DFT results

Li4CuNCl2 [Immm, #71] / PBEsol+U / calculated smallest direct gap 1.814 eV
ScCoFeGe2 [I-4m2], Zn substituting for Fe, 1 in 5 / PBEsol+DMFT / largest lasting moment of a d shell in the paramagnet 0.347 μB / largest instantaneous moment of a d shell 1.757 μB
Hf5Zn3 [P4/mmm, #123], (110)-oriented surface, 6.8 Å film / r2SCAN / work function 4.3 eV
Sr2Mn2SnO8 [C2/m, #12], (110)-oriented surface, 10.4 Å film / HISS / net moment 0.5 μB per atom
MoPt4 [I4/mmm, #139], (110)-oriented surface, 3.9 Å film / r²SCAN+SOC / calculated band gap 0.0 eV
Co3NiCu2 [Pm, #6] / PBEsol / volume 11 Å³ per atom
Hf2NbMoC4 [R3m, #160], (11-20)-oriented surface, 8.0 Å film / HSE06 / calculated band gap 0.0 eV
LiCo2O4 spinel, neutral antisite cobalt on the lithium sublattice, 28-atom cell / PBEsol+DMFT / largest lasting moment of a d shell in the paramagnet 2.773 μB / largest instantaneous moment of a d shell 2.822 μB
Ni6Zn8Ga [R-3, #148], (0001)-oriented surface, 9.7 Å film / SOGGA / density of states within about 0.2 eV of the Fermi level 0.630 states/eV per atom
Au [R-3m, #166], neutral single vacancy, 27-atom cell, from the pure elements / r2SCAN (remark: doubtful: it includes the strain energy of another functional's geometry) / defect formation energy 0.3 eV [lab value: Au (fcc, Fm-3m): vacancy formation energy = 0.95 eV]
KAgC2 [P4/mmm] / HSE06 / calculated band gap 3.4 eV
ZnSb2 [P2_1/c, #14], (100)-oriented surface, 9.8 Å film / rev-vdW-DF2 (remark: doubtful: it includes the strain energy of another functional's geometry) / surface energy 0.3 J/m²
Fe3Ni4Pd [Cmmm, #65] / RPA@PBEsol (remark: doubtful: it includes the strain energy of another functional's geometry) / energy of mixing from Fe3Pd5 and Fe3Ni5 in the Cmmm structure 22.67 meV/atom
Ba2CdZnO2S2 [P3m1], (11-20) surface, 10.2 Å film / PBEsol+D3(BJ) / ionization potential 4.1 eV
BaFe2Al9 [P6/mmm], neutral Fe vacancy, 24-atom cell / r2SCAN / mean outward shift of the defect site's first shell of neighbours 0.007 Å / largest shift of a host atom 0.089 Å
LiFePb2O6 [R3, #146] / PBEsol+DMFT / largest lasting moment of a d shell in the paramagnet 1.339 μB / largest instantaneous moment of a d shell 1.912 μB
SrPdSi [P2_13, #198] / SCAN+rVV10 (remark: doubtful: it includes the strain energy of another functional's geometry) / energy of formation -0.8 eV per atom
Cd4Hg2S3Se3 [Pmm2, #25] / r²SCAN+D3(BJ)-ATM / calculated widest gap near the Fermi level 0.636 eV / calculated gap between filled and empty levels 0.636 eV
CrTi2Te4 [C2/m] / TASK / density of states within about 0.2 eV of the Fermi level 0.330 states/eV per atom / spin polarisation near the Fermi level 99.01 % / largest spin moment on one atom 3.812 μB
Mg3Pb4S3Se4 [Cm, #8], substitutional arsenic impurity at the selenium site (site 4 of 4), 1 in 12 / SevenNet-l3i5 (machine-learned potential) / substitution energy 1.3 eV
MnNiZn4Cd2 [P4/mmm, #123] / PET-OMat-S (machine-learned potential) / energy of formation 0.0 eV per atom
Zr3CAs [Cmcm, #63] / r2SCAN / lattice constant a 3.519 Å / lattice constant b 11.19 Å / lattice constant c 8.779 Å
NiSnSb2 [P3m1], (11-20) surface, 8.2 Å film / mBEEF / work function 4.4 eV
Ag3CuIn4Te8 [P-4, #81], substitutional thallium impurity at the indium site (site 2 of 3), 1 in 8 / AM05 (remark: doubtful: it includes the strain energy of another functional's geometry) / substitution energy 0.6 eV
Ti6CuTe2 [P-62m] / PBEsol / elastic constant C33 191.8 GPa / elastic constant C44 65.88 GPa / Poisson's ratio (Hill average) 0.287 / longitudinal speed of sound in a polycrystal 5.719 km/s / transverse speed of sound in a polycrystal 3.126 km/s / elastic Debye temperature 402.7 K
TaW5Au2 [P-4m2] / r2SCAN / volume 16 Å³ per atom
Ti2Rh [I4/mmm, #139], substitutional sodium impurity at the titanium site, 1 in 18 / r2SCAN / substitution energy 3.4 eV
Zn10STe9 [Cm], I substituting for Te (site 9 of 9), 11.1% I / r2SCAN / lattice constant a 35.03 Å / lattice constant b 4.404 Å / lattice constant c 7.376 Å / mean distance from the doped site to its 4 nearest neighbours 2.876 Å / change in volume per atom 2.689 %
Ga3AlSeTe5 [Cm, #8], substitutional arsenic impurity at the tellurium site (site 2 of 5), 1 in 15 / PBEsol / substitution energy 0.5 eV
Ba2SiSe2S2 [P2_1/m, #11] / r2SCAN / energy of mixing from Ba2SiSe4 and Ba2SiS4 in the P21/m structure 22.09 meV/atom
Hf2ZrS3Se3 [P31m, #157] / mTASK / calculated band gap 1.6 eV
KAlSe2 [C2/c, #15] / PBEsol / energy of formation -1.1 eV per atom